A Mo dopant on a Sc site (Mo(Sc)) in ordered Sc0.125Al0.875N (space group Cm) (an ordered alloy) was studied in DD-RSH-CAM, where its distance from the Mo atom to its nearest neighbour, N (charge 0) equals 2.00 Å, its displacement of the Mo atom from the lattice site (charge 0) equals 0.14 Å, its distance from the Mo atom to its nearest neighbour, N (charge -1) equals 2.06 Å, its displacement of the Mo atom from the lattice site (charge -1) equals 0.14 Å, its distance from the Mo atom to its nearest neighbour, N (charge -2) equals 2.16 Å and its displacement of the Mo atom from the lattice site (charge -2) equals 0.27 Å.